Calculated properties

When L12 TaRh₃ (Pm-3m) (uniaxial ε_[110] = -3.6%, ε⊥ = 0) is calculated with DFT (r2SCAN) (remark: without LO-TO splitting), the maximum zone-center phonon frequency (no LO-TO splitting) is 274 cm-1.
When tetragonal Co₂NbSi₂ (I4/mmm) (at the lattice parameters of Co₂HfSi₂) is calculated with hybrid DFT (HSE06) (remark: without LO-TO splitting), the maximum zone-center phonon frequency (no LO-TO splitting) is 539 cm-1.